Computed values

GaB2P2Sb (P3m1), (11-20) surface, 7.2 Å film by HSEsol -> calculated smallest direct gap 1.236 eV
Ta8V8Fe5Co3 (P422, no. 89) by DFT-LDA (remark: doubtful: it includes the strain energy of another functional's geometry) -> energy of formation -0.11 eV/atom
HfV8Mo3 (P3m1, no. 156), Ta_V center (site 4 of 4), 1 of 24 replaced by DFT (r2SCAN) -> substitution energy 0.59 eV
Hf2SnS5Se (P3m1, no. 156), Br_Se center, 1 of 4 replaced by r²SCAN+D3(BJ) -> calculated widest gap near the Fermi level 1.119 eV, calculated gap between filled and empty levels 0.000 eV
MgHfPtPd(110) surface (F-43m, no. 216), d_slab = 11.4 Å by DFT (r2SCAN) -> mean distance to the nearest neighbour 2.719 Å, distance between the film's outermost nuclei 9.496 Å, shortest distance between two atoms 2.649 Å
Sr4Ir2Cd3In (Cm) by DFT (r2SCAN) -> volume 28.6 Å³/atom
InAl3P2As2 (P3m1, no. 156) by DFT (r2SCAN) -> calculated widest gap near the Fermi level 1.880 eV, calculated gap between filled and empty levels 1.880 eV
In3AlAs2Sb2 (P3m1, no. 156), Se_Sb center (site 2 of 2), 1 of 8 replaced by PET-MAD-S 1.6+D3(BJ) (machine-learned potential) -> substitution energy -0.81 eV